Calculated properties

Compound  Space group  Case  Theory  Remark  Result
Li8TaNb7O24  R3, no. 146  fluorine replacing oxygen, site 9b, x/a = 0.02, y/b = 0.67, z/c = 0.22  r2SCAN with HSE06 band edges  further charges may be stable  unpaired electron number in the q = +1 state 0.00; unpaired electron number in the q = 0 state 1
Sr3P6O6N8  P-3, no. 147  antisite nitrogen on the oxygen sublattice  r2SCAN with HSE06 band edges  -  unpaired electron number in the q = +1 state 2; unpaired electron number in the q = 0 state 1; unpaired electron number in the q = -1 state 0.00
ordered Ba0.5Sr0.5O  R-3m, no. 166  strontium vacancy  r2SCAN with HSE06 band edges  further charges may be stable  unpaired electron number in the q = 0 state 0.00; unpaired electron number in the q = -1 state 1; unpaired electron number in the q = -2 state 0.00
C2H10As2N2O4  C2/c, no. 15  sulfur replacing oxygen, 8f site at (0.2, 0.1, 0.2)  r2SCAN+rVV10 with HSE06 band edges  further charges may be stable  unpaired electron number in the q = +1 state 1; unpaired electron number in the q = 0 state 0.00
PZT 50/50  R3m, no. 160  copper in an interstitial position  r2SCAN with HSE06 band edges  further charges may be stable  unpaired electron number in the q = +3 state 0.00; unpaired electron number in the q = +2 state 1; unpaired electron number in the q = +1 state 0.00; unpaired electron number in the q = -1 state 0.00
Au3SbS3  R3c, no. 161  hydrogen in an interstitial position  r2SCAN with HSE06 band edges  -  unpaired electron number in the q = +1 state 0.00; unpaired electron number in the q = 0 state 1; unpaired electron number in the q = -1 state 0.00
dicalcium hexaborate  P21/c, no. 14  boron vacancy, 4e site (0.2, 0.24, 0.31)  r2SCAN with HSE06 band edges  further charges may be stable  unpaired electron number in the q = -3 state 0.00
Rb2PbO3  Pnma, no. 62  chlorine replacing oxygen, 4c lattice site at (0.34, 0.25, 0.39) in reduced coordinates  r2SCAN with HSE06 band edges  further charges may be stable  unpaired electron number in the q = +1 state 0.00; unpaired electron number in the q = 0 state 1
defect chalcopyrite zinc gallium telluride  I-4, no. 82  nitrogen replacing tellurium  r2SCAN+rVV10 with HSE06 band edges  further charges may be stable  unpaired electron number in the q = 0 state 1; unpaired electron number in the q = -1 state 0.00
Na2HgO2  I4/mmm, no. 139  chlorine replacing oxygen  r2SCAN with HSE06 band edges  -  unpaired electron number in the q = +1 state 0.00; unpaired electron number in the q = 0 state 1; unpaired electron number in the q = -1 state 0.00
strontium stannate  Imma, no. 74  interstitial oxygen  r2SCAN with HSE06 band edges  further charges may be stable; The perfect crystal gains by a distortion that a defect or a carrier set off in another calculation, so it is probably unstable at 0 K, and these numbers are for the undistorted form  unpaired electron number in the q = +1 state 1; unpaired electron number in the q = 0 state 0.00; unpaired electron number in the q = -2 state 0.00
Mg6ZrO8  Fm-3m, no. 225  interstitial oxygen  r2SCAN with HSE06 band edges  further charges may be stable; The perfect crystal gains by a distortion that a defect or a carrier set off in another calculation, so it is probably unstable at 0 K, and these numbers are for the undistorted form  unpaired electron number in the q = 0 state 0.00; unpaired electron number in the q = -1 state 1; unpaired electron number in the q = -2 state 0.00
Hg2BeTe3  Cmc21, no. 36  interstitial beryllium  r2SCAN+rVV10 with HSE06 band edges  -  unpaired electron number in the q = +2 state 0.00; unpaired electron number in the q = 0 state 0.00; unpaired electron number in the q = -1 state 1
CaCuP  P63/mmc, no. 194  cobalt replacing copper  r2SCAN with HSE06 band edges  further charges may be stable  unpaired electron number in the q = -1 state 1
1T-platinum disulfide  P-3m1, no. 164  manganese replacing platinum  r2SCAN+rVV10 with HSE06 band edges  -  unpaired electron number in the q = 0 state 3; unpaired electron number in the q = -1 state 4
BaHfN2  P4/nmm, no. 129  nitrogen vacancy, 2c lattice site at (0.25, 0.25, 0.68) in reduced coordinates  r2SCAN with HSE06 band edges  further charges may be stable  unpaired electron number in the q = +2 state 1; unpaired electron number in the q = +1 state 0.00
2H-MoS2  P63/mmc  H on S's site  r2SCAN+rVV10 with HSE06 band edges  -  unpaired electron number in the q = +1 state 0.00; unpaired electron number in the q = 0 state 1; unpaired electron number in the q = -1 state 2
lithium borohydride monoammoniate  Pnma, no. 62  carbon replacing nitrogen  r2SCAN+rVV10 with HSE06 band edges  -  unpaired electron number in the q = +1 state 0.00; unpaired electron number in the q = 0 state 1; unpaired electron number in the q = -1 state 0.00
Ba2InSbO6  Fm-3m, no. 225  magnesium replacing indium  r2SCAN with HSE06 band edges  further charges may be stable  unpaired electron number in the q = +1 state 0.00; unpaired electron number in the q = 0 state 1; unpaired electron number in the q = -1 state 0.00
Mg2GeSe4  Pnma  Mn on Mg's site, site 4a at 0 0 0  r2SCAN with HSE06 band edges  -  unpaired electron number in the q = +2 state 3; unpaired electron number in the q = +1 state 4; unpaired electron number in the q = 0 state 5
chalcopyrite BeSnP2  -  antisite phosphorus on the tin sublattice  r2SCAN with HSE06 band edges  -  unpaired electron number in the q = +1 state 0.00; unpaired electron number in the q = 0 state 1
21R-SiC  R3m  B on Si's site, site 3a at 0 0 0.24  r2SCAN with HSE06 band edges  further charges may be stable  unpaired electron number in the q = 0 state 1; unpaired electron number in the q = -1 state 0.00
CuZn2AlTe4  I-42m, no. 121  silicon replacing aluminum  r2SCAN+rVV10 with HSE06 band edges  -  unpaired electron number in the q = +1 state 0.00; unpaired electron number in the q = 0 state 1; unpaired electron number in the q = -1 state 0.00
C9H7NO4Zn  C2/c, no. 15  nitrogen vacancy  r2SCAN+rVV10 with HSE06 band edges  -  unpaired electron number in the q = +1 state 0.00; unpaired electron number in the q = 0 state 1; unpaired electron number in the q = -1 state 0.00